- amorphous Si<sub>30</sub>B<sub>8</sub>O<sub>72</sub> (borosilicate glass, 4 B : 15 Si), one H2O molecule, at one cell's bottleneck, in a ring of 8 Si, 2 B and 10 O atoms, centred 2.24 Å from the nearest atom of the undisturbed glass, closest contact H to O 2.07 Å: transition-state theory on r²SCAN+rVV10 (remark: not checked against measurements; the glass is a bond-switching model; may hold only below about 10^5 Pa; uncertain by an order of magnitude or more; a real film may be far more permeable) log₁₀ gas permeability in mol·m/(m²·s·Pa), that cell, dilute limit, 25 °C -12.8